DFT results

Compound & Symmetry & Case & Method & Remark & log10 P (permeability in atoms/m/s, T = 100 °C) & log10 P (permeability in atoms/m/s, T = 400 °C) & log10 P (permeability in atoms/m/s, T = 800 °C) \\
\hline
VSi2 & P6222 & Br migration by the interstitial mechanism, at rest Br takes a site of Si and pushes that atom out, in the fastest direction, within the (001) plane, under 1 bar each of HBr and H2, as if the solution stayed dilute and no compound formed & r²SCAN+rVV10 + harmonic transition-state theory on rescaled r²SCAN geometries and vibrations & not checked against measurements; the lowest interstitial has a host atom off its site, which may take a high barrier to reach; in the undisturbed crystal it would dissolve less, bind to vacancies much more strongly and perhaps move faster; the small cell strains the saddle, raising its energy & -121.3 & -60.0 & -31.5 \\
TaSi$_{2}$ & P6$_{2}$22 & sulfur interstitial migration, S on the Si site with that atom kicked out in the ground state, along the fastest diffusion direction, [001], H$_{2}$S and H$_{2}$ at 1 bar each, assuming a dilute solution and no compound formation & RPBE + harmonic transition-state theory on rescaled r²SCAN geometries and vibrations & not checked against measurements; one saddle of the network is mostly a move of host atoms, with an assumed prefactor; reaching this path from the most stable site may cost more & -62.0 & -25.8 & -8.9 \\
RuO$_{2}$ & P4$_{2}$/mnm & argon interstitial migration, along the fastest direction [001], Ar pressure of 1 bar, assuming a dilute solution and no compound formation & r²SCAN+rVV10 + harmonic transition-state theory on rescaled r²SCAN geometries and vibrations & not checked against measurements; run without spin, though r2SCAN would give the crystal moments; the small cell strains the interstitial, raising its energy; reaching this path from the most stable site may cost more & -109.1 & -54.1 & -28.6 \\
HfB2 & P6/mmm & O migration by the interstitial mechanism, in the fastest direction, along [001], under 1 bar each of H2O and H2, as if the solution stayed dilute and no compound formed & RPBE + harmonic transition-state theory on rescaled r²SCAN geometries and vibrations & not checked against measurements & -53.0 & -20.2 & -4.8 \\
Ta2AlC & P63/mmc & Cl migration by the interstitial mechanism, in the fastest direction, within the (001) plane, under 1 bar each of HCl and H2, as if the solution stayed dilute and no compound formed & RPBE + harmonic transition-state theory on rescaled r²SCAN geometries and vibrations & not checked against measurements & -58.8 & -24.9 & -9.1 \\
NbAl3 & I4/mmm & S migration by the interstitial mechanism, in the fastest direction, nearly isotropic, under 1 bar of S2, as if the solution stayed dilute and no compound formed & RPBE + harmonic transition-state theory on rescaled r²SCAN geometries and vibrations & not checked against measurements; reaching this path from the most stable site may cost more & -40.3 & -14.5 & -2.3 \\